Computed values

compound, symmetry, system, method, result
Mo2NiB2, Immm, -, "r²SCAN, from the Fermi surface", mean plasma frequency 3.33 eV
γ-calcium orthogermanate, -, -, r²SCANh, calculated band gap 5.24 eV
AlFe4Si3, P4/mmm, -, DFT-r2SCAN, shear modulus 166 GPa; Young's modulus 410 GPa
antimony(III) telluride, R-3m, start: HSE06, G0W0@HSE06, least direct gap by G0W0 from HSE06 0.26 eV; excess of the least direct gap over the band gap by G0W0 from HSE06 0.00 eV